DFT results

- monoclinic Sn4Co3Au (P2/m): PBE N(E) within ~0.4 eV of EF 0.737 states/eV per atom
- trigonal TaSiC2 (P3m1), Si-site Al (site 1 of 2), 1 in 8: r2SCAN+D3(BJ)-ATM N(E) within ~0.4 eV of EF 0.179 states/eV per atom
- monoclinic IrTi3Hf4Si8 (Pm): optB88-vdW N(E) within ~0.4 eV of EF 0.452 states/eV per atom
- trigonal MoW2 (P-3m1), neutral Mo-on-W antisite, 27-atom cell: PBEsol N(E) within ~0.4 eV of EF 0.530 states/eV per atom
- trigonal Zr2SeTe3 (P3m1), neutral Te vacancy (site 3 of 3), 24-atom cell: LDA N(E) within ~0.4 eV of EF 0.422 states/eV per atom
- hexagonal molybdenum monoarsenide (P63/mmc), neutral Mo vacancy (site 2 of 2), 32-atom cell: revTPSS N(E) within ~0.4 eV of EF 0.486 states/eV per atom
- Fe (Fm-3m): PBEsol (remark: doubtful) N(E) within ~0.4 eV of EF 1.647 states/eV per atom, direction-averaged Drude plasma frequency 8.522 eV, bulk resistivity × MFP, directional mean 3.079 10⁻¹⁶ Ω m² [observed: Fe (Im-3m): plasma energy = 3.94 eV (from infrared Drude fit, optical)]
- orthorhombic Ge2Si5C (Pmm2), neutral C vacancy, 32-atom cell: PBEsol N(E) within ~0.4 eV of EF 0.179 states/eV per atom
- C15 Ir2Y (Fd-3m), Y-site Zr, 12.5% Zr: rev-vdW-DF2 (remark: doubtful: the average over energy may be far from the value at the Fermi level itself, and can even change the other way) N(E) within ~0.4 eV of EF 0.762 states/eV per atom
- 4H-niobium diselenide, Se-site I (site 2 of 4), 1 in 24: GFN1-xTB (tight binding) N(E) within ~0.4 eV of EF 1.005 states/eV per atom
- trigonal SnWS2Se2 (P3m1), neutral S vacancy (next to 3 W), 24-atom cell: PBE N(E) within ~0.4 eV of EF 0.352 states/eV per atom
- 1T-platinum diselenide (P-3m1), under -1.5% of biaxial strain in the (0001) plane: GFN1-xTB (tight binding) N(E) within ~0.4 eV of EF 0.434 states/eV per atom
- orthorhombic Cd2Mg2SeTe3 (Pmmm): r2SCAN+D3(BJ)-ATM N(E) within ~0.4 eV of EF 0.117 states/eV per atom
- orthorhombic Ge3Si3C2 (Pmm2), Ge-site B (site 5 of 6), 16.7% B: PBEsol+D3(BJ) (remark: doubtful: the average over energy may be far from the value at the Fermi level itself, and can even change the other way) N(E) within ~0.4 eV of EF 0.160 states/eV per atom
- monoclinic PbK2SiTe4 (C2/m), Si-site Al, 16.7% Al: r2SCAN N(E) within ~0.4 eV of EF 0.416 states/eV per atom
- MoNiP (P-62m): r2SCAN+SOC N(E) within ~0.4 eV of EF 0.612 states/eV per atom
- monoclinic Ti3ZrSi4 (Pm): PBE N(E) within ~0.4 eV of EF 0.413 states/eV per atom
- C15 Co2Ta, Ta-site Mo, 25% Mo: PBE N(E) within ~0.4 eV of EF 1.549 states/eV per atom, degree of spin polarisation around EF -9.03 %, highest spin moment of any atom 0.299 μ_B
- trigonal Al3N2P (P3m1), neutral P-on-Al antisite (next to 3 N), 24-atom cell: revPBE N(E) within ~0.4 eV of EF 0.172 states/eV per atom
- orthorhombic ReMoS2Te2 (Imm2), S-site Sb (next to 2 Mo and 1 Re), 6.25% Sb: r2SCAN N(E) within ~0.4 eV of EF 0.406 states/eV per atom
- HfZrTiN3 (I4mm), O substituting for N (next to 4 Hf, 1 Ti and 1 Zr), 16.7% O: LDA N(E) within ~0.4 eV of EF 0.376 states/eV per atom
- La3InC (Pm-3m): PBE N(E) within ~0.4 eV of EF 0.735 states/eV per atom
- Fe2SeTe (P-6m2), As substituting for Se, 1 in 8: PBE N(E) within ~0.4 eV of EF 1.052 states/eV per atom, degree of spin polarisation around EF -42.44 %, highest spin moment of any atom 2.362 μ_B
- orthorhombic TiWS4 (Imma): r2SCAN N(E) within ~0.4 eV of EF 0.477 states/eV per atom